silver copper oxide (Ag2Cu2O3) [I4_1/amd]; r²SCAN+U; shear modulus 18 GPa; modulus of elasticity 53 GPa